r²SCAN gives cubic CdCu$_4$Sc [F-43m, No. 216] (-1.2% biaxial strain parallel to (110)) a density of states N(E) averaged over approximately E$_F$ ± 0.2 eV of 0.469 states/eV per atom, an E(ε) − E(0) of 3.076 meV per atom and an average in-plane normal stress (+ tensile, − compressive) of -2.937 GPa.